Simulation summary

Formula, Symmetry, System, Method, Remark, Result
β-Si3N4, P63/m, "Tc on Si's site, charge -1, atom: N with 2 Si at 1.66 to 1.67 Å and 1 Tc at 1.97 Å, 2.0 Å from the defect", HSE06 ΔSCF on r²SCAN geometries, such values missed their lab check, ΔEB(N 1s) relative to the same site in the perfect lattice -1.70 eV; N 1s core-level binding energy shift relative to the average over N sites in the perfect crystal -1.60 eV
polar-oriented GaN with SiO2 overlayers, -, N atom (bonded to 4 Ga at 1.94 to 1.95 Å; 5.9 Å into the GaN from the interface at the N face (000-1) of GaN) in a stack, PBEsol ΔSCF on HSE06 geometries, atoms' shifts narrowly missed their lab check; one small model of the interface, "N 1s core-electron binding energy shift (ΔCEBE), with the GaN interior average set to zero -0.02 eV; initial-state N 1s CLS (vs. GaN interior average) -0.02 eV; final-state (relaxation) component of the N 1s chemical shift referenced to the mean peak position inside the GaN 0.00 eV"
sinoite (N2OSi2), -, "vacancy-B pair (V_O–B_Si), charge -1, atom: N with 1 B at 1.50 Å and 2 Si at 1.73 Å, 1.5 Å from the defect", HSE06 ΔSCF on r²SCAN geometries, such values missed their lab check, N 1s BE shift vs. pristine crystal -0.59 eV
"silanol-terminated SiO2 (α-cristobalite, (101) face) with 4.9 single ≡Si–OH sites per nm²", -, "N atom (in C5H9N2, which has no bond to the surface; bonded to 3 C; one of 2 alike) of reacted 1,3-dimethylimidazol-2-ylidene (turned into C5H9N2 (with H from the slab, with no bond to the surface)), coverage 0.61 per nm²", PBEsol ΔSCF on r²SCAN+rVV10 geometries, not checked against measurements; other products may be lower, core-level N 1s binding-energy shift (relative to N bonded to 3 C in gaseous IMe) 1.76 eV
"(2×1)-reconstructed Si(100) surface with one Si–OH and one Si–H per dimer, all Si–OH on the same side of the row", -, "N atom (in a molecule with no bond to the surface; bonded to 2 H and C; accepting an H bond from O, donating an H bond to O) of intact adsorbed aniline, coverage 0.85 per nm²", PBEsol ΔSCF on r²SCAN+rVV10 geometries, not checked against measurements, N 1s core-electron binding energy shift ΔCEBE relative to N with 2 H and C as bonded neighbours in aniline vapour -0.95 eV
amorphous Al2O3 with 7.2 OH groups/nm², -, "N atom (bonded to 2 C and Si, and to Al of the surface) of intact adsorbed SiMe2(NMe2)2, coverage 0.90 per nm²", PBEsol ΔSCF on r²SCAN+rVV10 geometries, "not checked against measurements; one small patch, and a learned potential made the glass; the surface is metastable, as it has a lower form", N 1s core-level shift with respect to N bound to 2 C and Si in gaseous bis(dimethylamino)dimethylsilane 1.31 eV
wurtzite AlN, -, "In dopant on an Al site, charge 0, atom: N with 3 Al at 1.86 to 1.88 Å and 1 In at 2.09 Å, 2.1 Å from the defect", r²SCAN ΔSCF, such values missed their lab check, "N 1s BE shift vs. pristine crystal -0.15 eV; initial-state component of the nitrogen 1s XPS chemical shift, referenced to the defect-free host 0.04 eV; final-state term of the N 1s CLS (referenced to the defect-free bulk) -0.19 eV"
monoclinic HfO2, -, "N-Sn pair (N_i–Sn_Hf), charge -3, on the O site with 3 Hf at 2.04 to 2.14 Å, atom: N with 3 Hf at 2.12 to 2.24 Å, 1 Sn at 2.14 Å and 5 O at 2.45 to 2.74 Å, part of the defect", r²SCAN ΔSCF, such values missed their lab check, ΔEB(N 1s) relative to N_O (q = -1) -0.65 eV; initial-state contribution to the N 1s core-level shift relative to substitutional N on the O site in charge state -1 -0.46 eV; core-hole screening contribution to the N 1s binding-energy shift with respect to substitutional N_O with charge -1 -0.19 eV
amorphous InGaZnO4 with 6.9 OH groups/nm², -, "N atom (in C8H25N4Zr; bonded to H, 2 C and Zr) of reacted Zr(NMe2)4 (turned into C8H25N4Zr (with H from the slab, on Ga and O)), coverage 0.86 per nm²", PBEsol ΔSCF on r²SCAN+rVV10 geometries, "not checked against measurements; one small patch, and a learned potential made the glass; the surface is metastable, as it has a lower form; other products may be lower", ΔEb(N 1s) vs. gas-phase Zr[N(CH3)2]4 (N bonded to 2 C and Zr) 1.83 eV
"metal-insulator-metal stack (amorphous HfO2, TiN(001) electrodes, O excess of 5.2 atoms/nm²)", -, N atom (bonded to 6 Ti at 2.08 to 2.33 Å; 3.0 Å from the defect's centre; 2.1 Å into the electrode from the electrode's outer plane) at O on N's site (4.3 Å into the electrode from the electrode's outer plane) in a stack, r²SCAN ΔSCF, "atoms' shifts narrowly missed their lab check; one small model of the interface; the stack has a lower, rebuilt form", N 1s core-level shift (CLS) referenced to the same atom in the defect-free cell 0.10 eV
"Ru(0001), with a quarter layer of O in hcp hollows (2×2)", -, "N atom (bonded to 2 C) of intact adsorbed 1,2,4-triazole, coverage 0.99 per nm²", r²SCAN ΔSCF on r²SCAN+rVV10 geometries, not checked against measurements, "core-level N 1s binding-energy shift (relative to N bonded to 2 C in gaseous triazole, after adding the adsorbate-free surface's work function) -0.97 eV; initial-state part of the N 1s shift (relative to N bonded to 2 C in gaseous triazole, after adding the adsorbate-free surface's work function) 1.16 eV; final-state (screening) part of the N 1s shift (relative to N bonded to 2 C in gaseous triazole, after adding the adsorbate-free surface's work function) -2.13 eV"
half-monolayer (2×1) phase of O in triply coordinated sites on Mo(110), -, "N atom (in C9H17HfN2; bonded to 2 C and Hf) of reacted HfCp(NMe2)3 (split into C9H17HfN2 (on Mo and O) and C2H6N (on Mo)), coverage 0.89 per nm²", RPBE ΔSCF on r²SCAN+rVV10 geometries, not checked against measurements; other products may be lower; the hole is probably overscreened in this small cell, "N 1s core-level shift (CLS) referenced to N with 2 C and one Hf as bonded neighbors in the free CpHf(NMe2)3 molecule, corrected by adding the work function of the adsorbate-free surface -0.07 eV"